crystal; symmetry; system; theory; distance from Nb to C (the 4 nearest C) [Å]; stretching force constant between Nb and C (the 4 nearest C) [eV/Å²]
3C-silicon carbide; F4̄3m; niobium dopant on a silicon site, in the q = +1 charge state; r2SCAN; 2.02; 15.2